Computed values

CoIrTiSi (F-43m, no. 216) / HSE06 (remark: not the ground state) / calculated maximum gap around the Fermi energy: 1.009 eV / calculated ε(lowest unoccupied) − ε(highest occupied): 1.009 eV / largest on-site spin moment: 1.805 μB